compound  system  theory  remark  charge state at the electrode Fermi level [e]  Bader electron transfer from the defect to the electrode
V_O in a TiN(111)/m-HfO2(001)/TiN(111) stack  3-fold Hf-coordinated site in m-HfO2, 8.4 Å from the electrode's outermost plane at interface 1, 6.3×10¹³ cm⁻²  LAK  one site in one model  0.00  0.01